Calculated properties

| formula | space group | functional | calculated bandgap energy [eV] |
|---|---|---|---|
| Sc4PtCo2Ga | R-3m | HSE12s | 0.00 |